HSE predicts that V_O + N near the interface of m-HfO2(001) on amorphous SiO2 (distance to interface 1 = 2.5 Å, in m-HfO2) (remark: one site in one model; this method missed its lab check) has a (+2/-1) charge transition level above the VBM of monoclinic HfO2 of 1.73 eV.